| Compound | Space group | System | Functional | Remark | Result |
|---|---|---|---|---|---|
| orthorhombic InGa2NAs2 | Imm2 | +3.38% [100]/[001] shear strain | PET-OMAD-S (machine-learned potential) | without LO-TO splitting | highest zone-center phonon 436 cm⁻¹ |
| tetragonal SrRu2GeAs | I4mm | - | PET-OMat-S (machine-learned potential) | - | volume 19.7 Å³ per atom |
| MgGa2Se2Te2 | C2 | - | DFT (LDA) | - | formation energy -0.59 eV per atom |
| monoclinic Ti2Cr2C3 | C2/m | - | optB86b-vdW | - | density of states within about 0.2 eV of the Fermi level 0.677 states/eV per atom |
| trigonal Ag3HF2 | P-3m1 | - | hybrid DFT (HSE06) | doubtful: it includes the strain energy of another functional's geometry | formation energy -0.65 eV per atom |
| tetragonal TiVMo6 | P4/mmm | - | PET-MAD-S 1.6 (machine-learned potential) | - | bulk modulus 177 GPa |
| trigonal SrGaPO | P3m1 | - | B1WC | - | calculated smallest direct gap 2.954 eV |
| tetragonal AuCuIn4 | P4/mmm | - | DFT-PBEsol | without LO-TO splitting | highest zone-center phonon 165 cm⁻¹ |
| orthorhombic ordered Zr0.25Ti0.75N | Pmmm | - | DFT-PBEsol | - | electron-phonon coupling constant λ 0.724; electrons' mean free path at 300 K 3.919 nm |
| hexagonal TiWAl | P63/mmc | - | PET-MAD-S 1.6 (machine-learned potential) | - | volume 15.6 Å³ per atom |
| tetragonal ScRuCo2C | P4/mmm | - | PET-OMat-S (machine-learned potential) | - | formation energy -0.31 eV per atom |
| monoclinic BiIn2SbTe6 | Pm | - | r²SCAN+rVV10 | without LO-TO splitting | highest zone-center phonon 162 cm⁻¹ |